DFT results

[r²SCAN+rVV10] GaF3(01-12) at its sixfold site, reaction Ga(acac)* + F* + Sn(acac)2(g) → Ga(acac)2* + SnF(acac)(g) at a top Ga atom (originally bonded to 6 F), 2.01 nm² cell (remark: not checked against measurements; a state may be metastable): reaction energy of the ligand's uptake = -0.69 eV
[rev-vdW-DF2] reaction Al(CH3)3* → Al(CH3)2* + CH3* on Al-terminated γ-TiAl(110) precovered with 17.5 F per nm², surface cell area 1.37 nm² (remark: this method missed its lab check on clean surfaces' barriers; the layer has a lower arrangement that the search missed; the barrier may be too high, as the path starts above the reactants' lowest state; the surface itself rearranges; the search may have missed a lower arrangement of the layer; may include a further rebuilding of the surface; any barrier to entering the layer is left out): energy of the transition state relative to the gas-phase reactant = -0.20 eV